Compound	Space group	Functional	Bulk modulus [GPa]	measured
AgBa4Mg3	P4/mmm	MACE-MPA-0 (machine-learned potential)	18	-
H2HgNBr	Pmma	DFT (LDA)	47	-
AlIn3N6Sc2	P31m	DFT-PBEsol	149	-
Ti4Pd2Si3Ge	Amm2	DFT-r2SCAN	163	-
Co3Ni3V	P63/m	DFT-PBEsol	238	-
Co2Cu3Ni2	R-3m	EAM (force field)	149	-
PtSbSe	P3m1	DFT-PBEsol	70	-
TaWMo4Al2	R-3m	EAM (force field)	177	-
C5NNb6	P-31m	DFT-PBEsol	319	-
Al2STe	P4/mmm	DFT-PBEsol	67	-
Sc6In2N	Fm-3m	DFT-PBEsol	81	-
CGeV2	R3m	SevenNet-l3i5 (machine-learned potential)	156	CGeV2 (MAX phase, P63/mmc): bulk modulus 165 GPa
Sn2SiGeO8	I-4m2	rigid-ion Morse (force field)	208	-
Hg2Se4TeZn3	R3m	Stillinger-Weber (force field)	64	-
CsKMg2Sb2	P4mm	DFT-PBEsol	19	-
NbV4Fe5	P4/mmm	DFT-PBEsol	244	-
AlAs2B2Sb	Cm	DFT-PBEsol	99	-
Al4SeS3Te2	Cm	DFT-PBEsol	27	-
RuSeTeZr6	P-6	DFT-PBEsol	129	-
Ba4Au2O	I4/mmm	MACE-MPA-0 (machine-learned potential)	30	-
HfN4U3	Pm-3m	MACE-MPA-0 (machine-learned potential)	232	-
HgMg3Se3Te	R3m	DFT-HSE06	46	-
CdHgSe4Zn2	I-4	Stillinger-Weber (force field)	59	-
HfZrTi6Mn4	I4/mmm	DFT-r2SCAN	143	-
CsI6In2La	R3	PET-OMat-S (machine-learned potential)	8	-
HfZrBi	I4mm	DFT-PBEsol	109	-
Cs4Li2Na2Se3Te	Fmm2	DFT-PBEsol	19	-
FrKCl2	R-3m	DFT-PBEsol	16	-
Sr6LiMgIn4	C2/m	DFT-r2SCAN	26	-
Mg3Rh4V	R-3m	PET-OMat-S (machine-learned potential)	139	-
Bi3P6Sb5Se2	Cm	PET-OMat-S (machine-learned potential)	37	-
BaO6Sn4Sr	Amm2	MACE-MPA-0 (machine-learned potential)	35	-